{"formula": "Rh3PtP2", "sg": "P-4m2", "xc": "phonons alone in r²SCAN, at 300 K", "r2SCAN electron mean free path at 300 K [nm]": 36.4}
{"formula": "1H-CaAlSi", "sg": "P-6m2", "xc": "r2SCAN", "plasma energy (minimum over polarisation directions) [eV]": 3.56, "solar absorptivity of a planar surface [%]": 55, "localized surface plasmon resonance quality factor −ε1/ε2 at 300 nm": 0.41, "reflectance R at λ = 300 nm [%]": 57, "light transmittance τv of a layer of thickness 10 nm under daylight illumination [%]": 43, "ΔR between polarizations at 300 nm [points]": 25}
{"formula": "PtSnTe", "sg": "Pca2_1", "xc": "r²SCAN+rVV10", "D_calc [g/cm³]": 10.59, "decomposition energy (negative if stable) [meV/atom]": -100, "cohesive energy [eV/atom]": 4.61}
{"formula": "tetragonal HfH2", "xc": "rev-vdW-DF2", "D_calc [g/cm³]": 11.58, "decomposition energy (negative if stable) [meV/atom]": -54, "DOS at EF [per eV per atom]": 0.16, "expt.": "density = 11.4 g/cm³"}
{"formula": "La4AuO4I3", "sg": "Amm2", "xc": "HSE06", "calculated minimum direct band gap [eV]": 3.39}
{"formula": "Cs2MgI4", "sg": "I4/mmm", "xc": "r²SCAN+rVV10", "net spin moment [μ_B/atom]": 0.00}
{"formula": "CsSnF3", "sg": "R3m", "xc": "r²SCAN, of the electrons alone, at long wavelengths", "n": 1.639, "birefringence magnitude": 0.004}
{"formula": "K2Nb4O11", "sg": "Cm", "xc": "r2SCAN", "E_form [eV/atom]": -2.78}
{"formula": "YScSe2", "sg": "R3m", "xc": "r2SCAN", "net spin moment [μ_B/atom]": 0.00}
{"formula": "Bi2MoO6", "sg": "Aea2", "xc": "HSE06", "calculated minimum direct band gap [eV]": 3.21, "calculated Eg^SOC [eV]": 3.18, "expt.": "Bi2MoO6 (Pca21): band gap = 2.7 eV (direct, approximate)"}
{"formula": "TiSnTe", "sg": "P4/nmm", "xc": "r²SCAN+rVV10", "E_form [eV/atom]": -0.48}
{"formula": "AlSiSe3", "sg": "R-3", "xc": "r²SCAN+rVV10", "D_calc [g/cm³]": 4.29, "decomposition energy (negative if stable) [meV/atom]": -6, "cohesive energy [eV/atom]": 4.06}
{"formula": "MgInGaSe4", "sg": "I-4", "xc": "r²SCAN+rVV10", "E_form [eV/atom]": -0.92}
{"formula": "Rb3TeO3F3", "sg": "R3", "xc": "r2SCAN", "average volume per atom [Å³ per atom]": 19.1}
{"formula": "NaLiTe", "sg": "P6_3mc", "xc": "r2SCAN", "D_calc [g/cm³]": 3.61, "decomposition energy (negative if stable) [meV/atom]": 38, "cohesive energy [eV/atom]": 2.78}
{"formula": "GeB2O5", "sg": "P3_221", "xc": "r2SCAN", "net spin moment [μ_B/atom]": 0.00}